Computed values

Hf₂Ni₂GeSi₃ (Pm), uniaxial strain ε = -2% along [100] by DFT-PBE => largest Si–ligand distance in the first coordination shell 2.371 Å, mean ε_trans 0.699 %
Sr2HfZrO6 (Fm-3m) by revPBE => effective mass of electrons 0.52 m_0